Computed values

formula	space group	functional	softest optical mode frequency at q = 0 (negative if unstable) [1/cm]
D024 ZrPd3	P63/mmc	MACE-MPA-0 (machine-learned potential)	73.00
ScVFe2C	P4/mmm	DFT-LDA	82.73